| Compound | Space group | System | Theory | Remark | Computed band gap [eV] | experimental value |
|---|---|---|---|---|---|---|
| TiGaO$_{3}$ | R3c | - | LAK | - | 0.00 | - |
| Mn$_{2}$Ta$_{2}$O$_{7}$ | C2/m | - | PBEsol+DMFT | not the ground state | 3.47 | - |
| Mo3InS3 | P63/m | - | r²SCAN+SOC | - | 0.00 | - |
| PbGe$_{4}$S$_{2}$Te$_{3}$ | Cm | - | HSE | - | 0.77 | - |
| SrLaZn2Si2 | P-3m1 | (11-20) surface, 10.5 Å film | HISS | - | 0.00 | - |
| VWSn(101) | I4/mmm | 12.5 Å film | HSE | - | 0.00 | - |
| Ba$_{2}$N$_{2}$At(010) | C2/c | 6.6 Å film | HISS | - | 0.00 | - |
| ZrAg$_{4}$(110) | I4/m | 13.9 Å film | HSE | - | 0.00 | - |
| Y4BS3 | Cmmm | - | HSEsol | - | 0.00 | - |
| SrPtGe(001) | P2$_{1}$3 | 9.9 Å film | HSE | - | 0.00 | - |
| MnRuCoSn | F-43m | - | HSE | - | 0.00 | - |
| MoAl(001) | Fd-3m | 6.2 Å film | HSE | - | 0.00 | - |
| Hf$_{2}$VS$_{6}$ | R-3 | sheet, 1 layer | HSE06+D3(BJ) | doubtful | 0.75 | - |
| Ga$_{3}$Al$_{2}$P$_{5}$(100) | Imm2 | 7.7 Å film | HSE | - | 2.06 | - |
| CrBr2 | P42/mnm | - | vdW-DF2 | - | 0.58 | - |
| Fe$_{5}$Ag$_{4}$Ni | Pmmm | - | HSE | - | 0.00 | - |
| CaMgSb2 | Pmmn | - | HSE | doubtful: the gap is so narrow that the bands may be crossed or inverted | 0.13 | - |
| Ag$_{2}$CdSnSe$_{4}$ | Fmm2 | - | HSE | - | 0.67 | - |
| rock-salt ScSe | Fm-3m | (110) surface, 3.8 Å film | HSE | - | 0.00 | - |
| Ca5PdAu4 | - | (110) film, about 8 Å thick, with Li for the outermost Au | HSEsol | - | 0.00 | - |
| CsCl2 | C2/m | (010) surface, 11.8 Å film | HSE03 | - | 2.44 | - |
| CaRhBi(100) | Pnma | 7.3 Å film | HSE | - | 0.00 | - |
| RbNa2NiO2 | I4/mmm | - | r²SCAN+rVV10 | doubtful: the run may have ended in a false, metastable or unconverged electronic or spin state | 0.00 | - |
| GdPt$_{2}$Si$_{2}$ | P4/nmm | - | GGA-PBEsol | - | 0.00 | - |
| Sc$_{3}$Ni$_{2}$Ga(110) | P4/mmm | 4.5 Å film | r²SCAN | - | 0.00 | - |
| Al2Te3 | Cc | - | sX-LDA | - | 1.82 | Al2Te3 (phase not stated): band gap 2.4 eV |
| Sr$_{5}$SnSe$_{6}$ | C2/m | - | HSE | - | 2.78 | - |
| zirconium disulfide (ZrS$_{2}$) | R-3m | sheet, 3 layers | LDA | - | 0.71 | bulk ZrS2 (phase not stated): band gap 1.7 eV (bulk) |
| HfPdCuSi$_{2}$(100) | I-4m2 | 5.6 Å film | r²SCAN+D3(BJ)-ATM+SOC | - | 0.00 | - |
| LaYZn2In2 | #164 | (11-20) surface, thickness t = 9.3 Å | HSE | - | 0.00 | - |
| Ba$_{4}$Bi$_{2}$S(010) | C2/m | 9.6 Å film | HSE | - | 0.45 | - |
| LaPtPdIn | P-6m2 | (11-20) surface, 6.9 Å film | HSE | - | 0.00 | - |